OH-terminated α-cristobalite SiO2(101) with 4.9 single Si-OH groups per nm², band of the Si-O stretch of OH bonded to Si (mixed with the bend of OH bonded to Si; motion of the slab's own bonds; 3 modes per cell) at the reacting site before the step O-H* + SiMe2(NMe2)2 → O-SiMe(NMe2)2* + CH4, cell covering 1.6 square nanometres | rev-vdW-DF2 (remark: not checked against measurements) | surface-normal component of the infrared intensity per cell 290 km/mol
amorphous InGaZnO4 with 6.9 OH per nm², C atom (bonded to 3 H and N; one of 2 alike) of intact adsorbed SiH3(NMe2), coverage 0.86 per nm² | PBEsol ΔSCF on r2SCAN+rVV10 geometries (remark: its lab check passed, but had no case like this; one small patch, and a learned potential made the glass; the surface is metastable, as it has a lower form; partly dissociated, with a bond stretched by over 18%) | C 1s core ionization energy (relative to the vacuum level of the surface with no adsorbate, calibrated using one experimental peak) 290.43 eV